Simulation summary

Within transition-state theory on ωB97M-V//r2SCAN+rVV10, the reaction O-InMe2* + O3 → O-InMe(CH2-OOOH)* (oxidant's insertion; following O-H* + InMe3 → O-InMe2* + CH4; the grafted In is bonded to one O and one OH of the surface) on OH-terminated α-cristobalite SiO2(101), 4.9 single SiOH/nm² (1.63 nm² simulation cell) (remark: not checked against measurements; an electron probably moves on adsorption; one determinant describes ozone poorly; the surface has already gained unpaired spins) is found to have a log10 of the surface reaction rate constant in s⁻¹, starting from the adsorbed state, at 100 °C of -0.5, a log10 of the surface reaction rate constant in s⁻¹, starting from the adsorbed state, at 200 °C of 2.4, a log10 of the surface reaction rate constant in s⁻¹, starting from the adsorbed state, at 300 °C of 4.2 and a log10 of the surface reaction rate constant in s⁻¹, starting from the adsorbed state, at 400 °C of 5.5.

Within B2GP-PLYP-D3(BJ)//ωB97X-D3(BJ), gaseous ZnMe(nPr) (name: methyl(propyl)zinc) (remark: not checked against measurements) is found to have an adiabatic ionization energy of 8.33 eV.

An O atom (bonded to 2 In, 1 Ga and 1 Zn; 2.66 Å from the defect) at an O vacancy holding two H (charge 0; as two H on metals; the missing O was bonded to 2 Ga and 1 Zn; nearest metals Zn at 1.8 Å, Ga at 2.0 Å, Ga at 2.2 Å, In at 3.6 Å and Zn at 3.7 Å) in amorphous InGaZnO4 generated with a cooling rate of 270 K/ps was studied in LAK on r2SCAN geometries (remark: such values missed their lab check; a learned potential made the glass; includes a lasting rearrangement of the glass; the sign means little, as η is near 1), where its ¹⁷O quadrupole coupling C_Q (eQV_zz/h) equals -2.17 MHz.

Within r2SCAN with semicore states, an O atom (bonded to 3 In and 1 Zn at 2.00 to 2.26 Å) in amorphous phase of In-Ga-Zn-O with 4:2:3 cation stoichiometry (sample 3, generated by quenching, no defect introduced) (remark: such values missed their lab check; a learned potential made the glass) is found to have a ¹⁷O quadrupole coupling C_Q (eQV_zz/h) of -3.02 MHz.